Computed values

Formula & Space group & Case & Theory & Result \\
\hline
HgCdSSe & P3m1, trigonal & +1% biaxial strain parallel to (0001) & PBE0 & computed smallest direct gap 1.244 eV \\
Cu$_4$PtCo$_2$ & R3m, rhombohedral & -3.6% biaxial strain in (0001), no Poisson relaxation & EAM (force field) & energy relative to the unstrained cell 38.23 meV/atom; mean in-plane stress, positive in tension -15.78 GPa \\